crystal, space group, method, "mean surface energy of the equilibrium shape, from slabs that a learned potential relaxed and DFT didn't [J/m²]", "share of the equilibrium shape on its main form of face, from slabs that a learned potential relaxed and DFT didn't [%]", "flatness of the equilibrium shape, from slabs that a learned potential relaxed and DFT didn't", "elongation of the equilibrium shape, from slabs that a learned potential relaxed and DFT didn't", "sphericity of the equilibrium shape, from slabs that a learned potential relaxed and DFT didn't"
Cs3Ga13As10, R-3, "a learned potential, on slabs that it relaxed and DFT didn't", 0.68, 20, 1, 1.02, 0.97
Ba2La2Zn13, I4/mmm, "a learned potential, on slabs that it relaxed and DFT didn't", 0.83, 36, 1.7, 1, 0.91
La3NbO7, Pnma, "a learned potential, on slabs that it relaxed and DFT didn't", 1.14, 44, 1.07, 1.06, 0.90
Co9S4, I4/m, "a learned potential, on slabs that it relaxed and DFT didn't", 1.00, 57, 1, 1.69, 0.89
ordered KTe0.5Se1.5, P213, "a learned potential, on slabs that it relaxed and DFT didn't", 0.23, 82, 1, 1, 0.93
HgIn2SnP4, P-42m, "a learned potential, on slabs that it relaxed and DFT didn't", 0.86, 19, 1, 1.1, 0.97
Bi12NbO20, I23, "a learned potential, on slabs that it relaxed and DFT didn't", 0.53, 80, 1, 1, 0.97
Pb3Zr12O10, Fm-3m, "a learned potential, on slabs that it relaxed and DFT didn't", 1.42, 50, 1, 1, 0.95